Simulation summary

Q: What does PBE give for FeAu2Ni [P4/mmm, no. 123] (remark: not the ground state)?
A: The ρ_calc is 14.19 g/cm³, the mean NN distance is 2.722 Å, the a-axis lattice constant is 4.037 Å, the unit-cell parameter c is 3.653 Å and the Au-site bond length averaged over the 12 nearest neighbours is 2.766 Å.